Calculated properties

Q: What does DFT (r2SCAN) give for O12OsSm6 (space group R-3, rhombohedral)?
A: The bulk modulus is 148 GPa.

Q: What does DFT (r2SCAN) give for Pt12SmTh3 (space group P4/mmm, tetragonal)?
A: The bulk modulus is 187 GPa.

Task: estimate the r²SCAN+rVV10 result for SbSe2 (space group P-3m1, trigonal).
Answer: bulk modulus 32 GPa

Task: estimate the r²SCAN+rVV10 result for Hf3ZnO (space group Cmcm).
Answer: bulk modulus 165 GPa

Task: estimate the DFT (r2SCAN) result for Y5BSe4 (space group I4/m).
Answer: bulk modulus 79 GPa

Q: What does DFT (r2SCAN) give for La4MgO12Ti3 (space group P-1, triclinic)?
A: The bulk modulus is 164 GPa.

Task: estimate the DFT (r2SCAN) result for Sc4BS3 (space group Cmmm).
Answer: bulk modulus 104 GPa

Task: estimate the r²SCAN+U result for CrO7P2 (space group P-1, triclinic).
Answer: bulk modulus 38 GPa